Computed values

According to LAK + Boltzmann transport with a constant relaxation time, Li2Sn5 (space group P4/mbm) (r2SCAN structure) (remark: the same calculation in r2SCAN missed its lab check on Hall coefficients for a constant mean free path; a component's sign depends on the scattering that is assumed) has an ordinary low-field Hall coefficient RH for B ∥ a at 295 K (negative for electrons) of 0.410 ×10⁻¹⁰ m³/C, an ordinary Hall coefficient R0 in the low-field limit (T = 295 K, H ∥ c, negative for electrons) of 0.350 ×10⁻¹⁰ m³/C and a 295 K ordinary Hall coeff. (low field, avg. over directions, − for electrons, + for holes) of 0.390 ×10⁻¹⁰ m³/C.